Calculated properties

- α-WP₂, (100) facet, 11.1 Å film: SCAN+rVV10 average DOS within approximately ±0.2 eV of the Fermi level 0.396 states/eV per atom
- orthorhombic Pt₅Sn (Cmmm, #65), neutral V_Sn center, 36-atom cell, Sn-rich: r2SCAN+SOC (remark: doubtful: it includes the strain energy of another functional's geometry) formation enthalpy 2.10 eV
- rhombohedral HfZr₂MoC₄ (R3m, #160): MACE-MPA-0 (machine-learned potential) C44 193.6 GPa, ν_VRH 0.249, v_L (polycrystal) 7.845 km/s, v_t (polycrystal) 4.532 km/s, Debye characteristic temperature from elastic data 649.1 K
- cubic UB₁₂ (Fm3̄m, #225), (001) facet, 3.7 Å film: DFT (PBEsol) vacuum work function 4.98 eV; vs experimental value: UB12 (Fm-3m): work function = 2.96 eV (298 K)
- triclinic TiNb₂Mo₆ (P1̄, #2), (001) facet, 15.1 Å film: HSE06 hybrid DFT average DOS within approximately ±0.2 eV of the Fermi level 0.602 states/eV per atom
- tetragonal PdNi₅Se₈ (I4̄m2, #119), neutral V_Ni center (6-fold site), 28-atom cell, from the pure elements: PET-OMat-S (machine-learned potential) formation enthalpy 1.87 eV
- monoclinic ZnGePAs (Cc, #9): r2SCAN meta-GGA calculated band gap 1.16 eV
- cubic NbW₂Mo (F4̄3m, #216), (110) facet, 9.0 Å film: WC vacuum work function 4.37 eV
- orthorhombic Zr₃GeO (Cmcm, #63), (100) facet, 5.3 Å film: HSE06 hybrid DFT (remark: doubtful: it includes the strain energy of another functional's geometry) γ_surf 1.88 J/m2
- NiSi2 (Fm-3m), V substituting for Si, 6.25% V: LDA (VWN) average DOS within approximately ±0.4 eV of the Fermi level 0.402 states/eV per atom
- ω-Ti, La_Ti center (14-fold site), 5.56% La: mBEEF average DOS within approximately ±0.4 eV of the Fermi level 1.137 states/eV per atom
- triclinic Cd₃Hg₃S₅Se (P1, #1), In_Hg center (site 1 of 3), 1 in 9: vdW-DF-cx (remark: doubtful: it includes the strain energy of another functional's geometry) substitutional energy -0.21 eV
- SiAsS (P-1), sheet, 1 layer: DFT-LDA (remark: doubtful: it includes the strain energy of another functional's geometry) enthalpy of formation -0.28 eV atom⁻¹
- cubic MgNi₂Sb (Fm3̄m, #225), (110) facet, 6.5 Å film: DFT (PBEsol) vacuum work function 4.28 eV
- hexagonal SrNi₂Ge (P6₃/mmc, #194), neutral Ni_Ge center, 32-atom cell, from the pure elements: r2SCAN+rVV10 formation enthalpy 1.76 eV
- monoclinic InGaN₂ (Cc, #9), neutral In_Ga center (site 1 of 2), 32-atom cell, from the pure elements: DFT (PBEsol) formation enthalpy 1.17 eV
- tetragonal CaRuCoSi₂ (I4̄m2, #119): WC average DOS within approximately ±0.2 eV of the Fermi level 0.543 states/eV per atom
- orthorhombic YSc₃O₆ (Pmn2₁, #31): r2SCAN meta-GGA Voigt–Reuss–Hill shear modulus 56.82 GPa, polycrystalline Young's modulus (Hill) 150.1 GPa, Sc₂O₃–Y₂O₃ mixing energy (Pnma endmembers as reference) 58.08 meV/atom, ν_VRH 0.321, v_L (polycrystal) 6.695 km/s, v_t (polycrystal) 3.440 km/s
- cubic SrCu₄Sn (F4̄3m, #216), Ag_Cu center, 1 in 16: r2SCAN meta-GGA cell parameter a 7.411 Å, average nearest-neighbor distance at the 6-coordinate dopant site 2.714 Å, relative variation of the volume per atom 1.923 %
- monoclinic Y₃Pt₂Ni (P2₁/m, #11), neutral V_Pt center (next to 2 Ni and 7 Y), 24-atom cell: r2SCAN meta-GGA avg. 1NN radial relaxation around the defect (+ outward, − inward) 0.022 Å, max. displacement of host atoms 0.100 Å
- tetragonal ScZrRh₂ (P4/mmm, #123), Nb_Sc center, 1 in 8: MACE-MPA-0 (machine-learned potential) substitutional energy 1.76 eV
- HfTi2Al2 (P4/mbm), (100) surface, 14.7 Å film: optB88-vdW average DOS within approximately ±0.2 eV of the Fermi level 1.152 states/eV per atom
- rhombohedral TiTa₃RuCo₇ (R3m, #160), Fe_Ru center, 1 in 4: PBEsol+DMFT max. long-lived d moment (PM state) 0.567 μ_B, max. d-shell μ_inst 1.878 μ_B
- cubic VMnRuCo (F4̄3m, #216): TM average DOS within approximately ±0.2 eV of the Fermi level 0.531 states/eV per atom, mean Fermi velocity ⟨v_F⟩ 2.551 10⁵ m/s, spin polarization near the Fermi level 47.26 %, maximum site-projected spin moment 3.288 μ_B
- tetragonal Sc₂Pd₂Pb (P4/mbm, #127): HSEsol+SOC volume 18.9 A^3/atom
- ZrO2 (Pca21): HSE12s calculated largest gap near E_F 5.796 eV, calculated energy gap between occupied and unoccupied states 5.796 eV; vs experimental value: ZrO2 (phase not stated): band gap = 5.8 eV (gate oxide)
- triclinic Sc₃S₄ (P1̄, #2): DFT-LDA average DOS within approximately ±0.4 eV of the Fermi level 0.308 states/eV per atom
- monoclinic In₆P₅As (C2, #5), neutral As_P center (site 3 of 3), 36-atom cell, from the pure elements: DFT (PBEsol) formation enthalpy 0.05 eV
- Ta2Co (I4/mcm), (100) surface, 12.1 Å film: DFT (PBEsol) vacuum work function 3.78 eV
- monoclinic CsHSe (P2₁/m, #11), (010) facet, 11.1 Å film: r2SCAN+SOC calculated minimum direct energy gap 3.179 eV
- monoclinic Sr₃NiAu (C2/m, #12), (110) facet, 12.0 Å film: DFT (PBEsol) γ_surf 0.67 J/m2
- hexagonal YRh₃Sn₂ (P6mm, #183), Bi_Sn center, 1 in 12: r2SCAN+SOC average DOS within approximately ±0.4 eV of the Fermi level 0.306 states/eV per atom